Computed values

With ωB97X-D3(BJ), we obtain for gaseous WI6 (name: tungsten hexaiodide) (remark: the neutral has a lower form) a Hirshfeld charge q(W) of 0.31 e and a charge on each iodine atom by Hirshfeld partitioning of -0.05 e.

Calculations on gaseous WCpH2 (name: (cyclopentadienyl)dihydridotungsten) with ωB97X-D3(BJ) (remark: a ground state's spin is unsure) yield a Hirshfeld charge q(W) of 0.27 e, a Cp ligand charge (Hirshfeld) of 0.07 e, a stockholder (Hirshfeld) charge on each H atom attached solely to the central W of -0.17 e, a Hirshfeld atomic spin population of tungsten of 2.61, a Hirshfeld spin population on the Cp ligand of 0.31 and a Hirshfeld spin density on each terminal H of the central W atom of 0.04.

With ωB97X-D3(BJ), we obtain for gaseous WH⁺ (quintet, cation of: tungsten monohydride) a Hirshfeld charge q(W) of 1.02 e, a Hirshfeld charge q(H) of -0.02 e, a Hirshfeld atomic spin population of tungsten of 3.99 and a Hirshfeld atomic spin population of hydrogen of 0.01.

Calculations on gaseous WOI2 (name: diiodooxotungsten) with ωB97X-D3(BJ) yield a Hirshfeld charge q(W) of 0.47 e, a Hirshfeld charge q(O) of -0.28 e, a charge on each iodine atom by Hirshfeld partitioning of -0.10 e, a Hirshfeld atomic spin population of tungsten of 1.83, a Hirshfeld atomic spin population of oxygen of -0.05 and a Hirshfeld spin population per I atom of 0.11.